Computed values

Calculations on La4Co2Ni5 [P2/m] with DFT-r2SCAN yield a plasma frequency of 1.85 eV, a rms Fermi velocity of 2.18 ×10⁵ m/s, a resistivity times mean free path of 34.6 ×10⁻¹⁶ Ω m², a lowest plasma frequency of 1.55 eV, a highest plasma frequency of 1.99 eV and a resistivity times mean free path along best axis of 28.9 ×10⁻¹⁶ Ω m².

With DFT-r2SCAN, we obtain for Sc5NiRh4 [P4/mmm, #123] a plasma frequency of 4.24 eV, a rms Fermi velocity of 5.04 ×10⁵ m/s, a resistivity times mean free path of 15.3 ×10⁻¹⁶ Ω m², a lowest plasma frequency of 3.69 eV, a highest plasma frequency of 5.16 eV and a resistivity times mean free path along best axis of 11.0 ×10⁻¹⁶ Ω m².

With DFT-r2SCAN, we obtain for NiPd2Pt2 [I4/mmm] a plasma frequency of 6.62 eV, a rms Fermi velocity of 5.52 ×10⁵ m/s, a resistivity times mean free path of 7.04 ×10⁻¹⁶ Ω m², a lowest plasma frequency of 5.64 eV, a highest plasma frequency of 7.06 eV and a resistivity times mean free path along best axis of 6.03 ×10⁻¹⁶ Ω m².

With DFT-r2SCAN, we obtain for ZrBeGe [P63/mmc, #194] a plasma frequency of 2.42 eV, a rms Fermi velocity of 5.33 ×10⁵ m/s, a resistivity times mean free path of 48.4 ×10⁻¹⁶ Ω m², a lowest plasma frequency of 2.41 eV, a highest plasma frequency of 2.42 eV and a resistivity times mean free path along best axis of 47.0 ×10⁻¹⁶ Ω m².